First-principles data

RbK2P (Fm-3m, cubic), temperature: 600, carriers: holes, doping: 21 / DFT (r2SCAN) / fraction of hole scattering due to polar phonons in the pure crystal at 600 K 88 % / deformation potential E_def of the valence band 1.5 eV / ion-clamped dielectric constant passed to AMSET 5.3